formula  space group  system  theory  result
Rb2NaP  P63/mmc  +0.75% biaxial strain in the (0001) plane  PET-OMAD-S (machine-learned potential)  min. optical phonon freq. at Γ (imag. as negative) 53.87 cm⁻¹
SrPdO3  P6322  -  HSE  volume 15.2 Å^3/atom